First-principles data

1. gaseous SnH3Et, name: ethyltrihydridotin: binary-encounter-Bethe (BEB) theory on G0W0 levels//ωB97X-D3(BJ) (remark: not checked against measurements) total EI cross section (12 eV) 0.381 Å², total EI cross section (15 eV) 1.93 Å², total EI cross section (20 eV) 4.86 Å², total EI cross section (30 eV) 8.72 Å², total EI cross section (50 eV) 11.3 Å², total EI cross section (70 eV) 11.5 Å²
2. gaseous GeCl3(O2CH), name: trichloro(formato)germane: binary-encounter-Bethe (BEB) theory on Hartree-Fock orbitals with an ωB97M-V threshold (remark: not checked against measurements) total EI cross section (12 eV) 0.0552 Å², total EI cross section (15 eV) 0.982 Å²
3. gaseous nPrOH, name: 1-propanol: binary-encounter-Bethe (BEB) theory on G0W0 levels//ωB97X-D3(BJ) (remark: not checked against measurements) total EI cross section (12 eV) 0.0895 Å², total EI cross section (15 eV) 0.983 Å², total EI cross section (20 eV) 3.26 Å², total EI cross section (30 eV) 6.85 Å², total EI cross section (50 eV) 9.96 Å², total EI cross section (70 eV) 10.7 Å²
4. gaseous CH2CN, name: cyanomethyl radical: binary-encounter-Bethe (BEB) theory on G0W0 levels//ωB97X-D3(BJ) (remark: not checked against measurements) total EI cross section (12 eV) 0.0898 Å², total EI cross section (15 eV) 0.534 Å², total EI cross section (20 eV) 1.72 Å², total EI cross section (30 eV) 3.64 Å², total EI cross section (50 eV) 5.38 Å², total EI cross section (70 eV) 5.83 Å²
5. gaseous Ni(OH)(hfac), name: (hexafluoroacetylacetonato)(hydroxo)nickel: binary-encounter-Bethe (BEB) theory on G0W0 levels//ωB97X-D3(BJ) (remark: not checked against measurements) total EI cross section (12 eV) 0.249 Å², total EI cross section (15 eV) 1.21 Å², total EI cross section (20 eV) 4.21 Å², total EI cross section (30 eV) 10.8 Å², total EI cross section (50 eV) 18.2 Å², total EI cross section (70 eV) 21.3 Å²
6. gaseous LaCl2(OtBu), name: (tert-butoxo)dichlorolanthanum: binary-encounter-Bethe (BEB) theory on G0W0 levels//ωB97X-D3(BJ) (remark: not checked against measurements) total EI cross section (12 eV) 0.918 Å², total EI cross section (15 eV) 4.26 Å², total EI cross section (20 eV) 10.2 Å², total EI cross section (30 eV) 18.3 Å², total EI cross section (50 eV) 24.8 Å², total EI cross section (70 eV) 26.0 Å²
7. gaseous AlHCl2, name: dichlorohydridoaluminium: binary-encounter-Bethe (BEB) theory on Hartree-Fock orbitals with an ωB97M-V threshold (remark: not checked against measurements) total EI cross section (12 eV) 0.0170 Å², total EI cross section (15 eV) 0.994 Å²
8. gaseous GeH2Cl2, name: dichlorogermane: binary-encounter-Bethe (BEB) theory on G0W0 levels//ωB97X-D3(BJ) (remark: not checked against measurements) total EI cross section (12 eV) 0.0370 Å², total EI cross section (15 eV) 1.40 Å², total EI cross section (20 eV) 4.20 Å², total EI cross section (30 eV) 7.89 Å², total EI cross section (50 eV) 10.5 Å², total EI cross section (70 eV) 10.8 Å²
9. gaseous Zn(GeH3)Cl, name: chloro(germyl)zinc: binary-encounter-Bethe (BEB) theory on G0W0 levels//ωB97X-D3(BJ) (remark: not checked against measurements) total EI cross section (12 eV) 0.379 Å², total EI cross section (15 eV) 2.16 Å², total EI cross section (20 eV) 4.89 Å², total EI cross section (30 eV) 8.41 Å², total EI cross section (50 eV) 10.8 Å², total EI cross section (70 eV) 11.2 Å²
10. gaseous SnMe2Cl2, name: dichlorodimethyltin: binary-encounter-Bethe (BEB) theory on G0W0 levels//ωB97X-D3(BJ) (remark: not checked against measurements) total EI cross section (12 eV) 0.328 Å², total EI cross section (15 eV) 2.40 Å², total EI cross section (20 eV) 6.69 Å², total EI cross section (30 eV) 12.3 Å², total EI cross section (50 eV) 16.5 Å², total EI cross section (70 eV) 17.0 Å²
11. gaseous BrCN, name: cyanogen bromide: binary-encounter-Bethe (BEB) theory on G0W0 levels//ωB97X-D3(BJ) (remark: not checked against measurements) total EI cross section (12 eV) 0.00352 Å², total EI cross section (15 eV) 0.641 Å², total EI cross section (20 eV) 2.24 Å², total EI cross section (30 eV) 4.49 Å², total EI cross section (50 eV) 6.40 Å², total EI cross section (70 eV) 6.83 Å²
12. gaseous GeMe3Br, name: bromotrimethylgermane: binary-encounter-Bethe (BEB) theory on G0W0 levels//ωB97X-D3(BJ) (remark: not checked against measurements) total EI cross section (12 eV) 0.843 Å², total EI cross section (15 eV) 2.97 Å², total EI cross section (20 eV) 7.35 Å², total EI cross section (30 eV) 13.1 Å², total EI cross section (50 eV) 17.2 Å², total EI cross section (70 eV) 17.6 Å²
13. gaseous SnCl3(OMe), name: trichloro(methoxo)tin: binary-encounter-Bethe (BEB) theory on G0W0 levels//ωB97X-D3(BJ) (remark: not checked against measurements) total EI cross section (12 eV) 0.0636 Å², total EI cross section (15 eV) 1.94 Å², total EI cross section (20 eV) 6.18 Å², total EI cross section (30 eV) 12.1 Å², total EI cross section (50 eV) 16.8 Å², total EI cross section (70 eV) 17.7 Å²
14. gaseous IrOCl4, name: tetrachlorooxoiridium: binary-encounter-Bethe (BEB) theory on G0W0 levels//ωB97X-D3(BJ) (remark: not checked against measurements) total EI cross section (12 eV) 0.369 Å², total EI cross section (15 eV) 2.67 Å², total EI cross section (20 eV) 7.32 Å², total EI cross section (30 eV) 13.7 Å², total EI cross section (50 eV) 19.0 Å², total EI cross section (70 eV) 20.1 Å²
15. gaseous CF3CHO, name: trifluoroacetaldehyde: binary-encounter-Bethe (BEB) theory on G0W0 levels//ωB97X-D3(BJ) (remark: not checked against measurements) total EI cross section (12 eV) 0.0122 Å², total EI cross section (15 eV) 0.187 Å², total EI cross section (20 eV) 1.10 Å², total EI cross section (30 eV) 3.55 Å², total EI cross section (50 eV) 6.40 Å², total EI cross section (70 eV) 7.62 Å²
16. gaseous SbCl2(OSiMe3), name: dichloro(trimethylsiloxo)antimony: binary-encounter-Bethe (BEB) theory on G0W0 levels//ωB97X-D3(BJ) (remark: not checked against measurements) total EI cross section (12 eV) 0.578 Å², total EI cross section (15 eV) 3.53 Å², total EI cross section (20 eV) 9.76 Å², total EI cross section (30 eV) 18.1 Å², total EI cross section (50 eV) 24.5 Å², total EI cross section (70 eV) 25.5 Å²
17. gaseous HNO, name: nitroxyl: binary-encounter-Bethe (BEB) theory on G0W0 levels//ωB97X-D3(BJ) (remark: not checked against measurements) total EI cross section (12 eV) 0.114 Å², total EI cross section (15 eV) 0.341 Å², total EI cross section (20 eV) 0.866 Å², total EI cross section (30 eV) 1.96 Å², total EI cross section (50 eV) 3.09 Å², total EI cross section (70 eV) 3.49 Å²
18. gaseous c-C4F7, name: heptafluorocyclobutyl radical: binary-encounter-Bethe (BEB) theory on G0W0 levels//ωB97X-D3(BJ) (remark: not checked against measurements) total EI cross section (12 eV) 0.0405 Å², total EI cross section (15 eV) 0.273 Å², total EI cross section (20 eV) 1.63 Å², total EI cross section (30 eV) 5.73 Å², total EI cross section (50 eV) 10.6 Å², total EI cross section (70 eV) 12.8 Å²